* Ta₂O₅ (space group #8), +3% shear, axes [100] and [010]: hybrid DFT (HSE06) computed energy band gap 4.57 eV; vs experimental value: unstrained Ta2O5 (phase not stated): band gap = 4.0 eV
* NbWTe₄, isolated sheet: WC average DOS within approximately ±0.2 eV of the Fermi level 0.668 states/eV per atom
* Sr₂ZrHfO₆ (space group #87), +3% equibiaxial strain in (110): PET-OMat-S (machine-learned potential) E(ε) − E(0) 25.77 meV/atom, average in-plane normal stress (+ tensile, − compressive) 9.281 GPa
* LaFe₃B₄O₁₂ (space group #155), biaxially strained by +1.5% in the (0001) plane, cell otherwise fixed: hybrid DFT (HSE06) (remark: not the ground state) magnetic moment 0.75 Bohr magnetons per atom
* CuBr₂ (space group #123): PBE+D3(BJ) density 4.177 g/cm^3, average nearest-neighbour interatomic distance 2.398 angstrom, lattice constant a 4.797 angstrom, c-axis length 3.859 angstrom, mean bond length between the Br site and its 2 nearest neighbours 2.398 angstrom; vs experimental value: CuBr2 (monoclinic, C2/m): density = 4.77 g/cm³ (298 K)
* TaNbRu₂ (space group #123), +1.6% equibiaxial strain in (001): PET-OMat-S (machine-learned potential) atomic volume 16.4 A^3/atom
* orthorhombic ZnSnN₂ (space group #33): SCAN electron effective mass m* 0.05 m_e
* Hf₃ZrO₈ (space group #111), -2.4% equibiaxial strain in (001): PET-MAD-S 1.6+D3(BJ) (machine-learned potential) (remark: without LO-TO splitting) ω_max(Γ) 772 1/cm
* cubic elpasolite K₂NaCrF₆: LAK magnetic moment 0.30 Bohr magnetons per atom
* CuAu-type InGaAs₂: SCAN (remark: doubtful: it includes the strain energy of another functional's geometry) relative energy E_rel (reference: P3m1 structure) -20.64 meV/atom
* Rb₂Na₄Fe₂O₅ (space group #136): PBE+U formation enthalpy -1.52 eV atom⁻¹
* B2 MgLa (space group Pm-3m): DFT (r2SCAN) average DOS within approximately ±0.2 eV of the Fermi level 1.010 states/eV per atom, average Fermi velocity 3.498 10⁵ m/s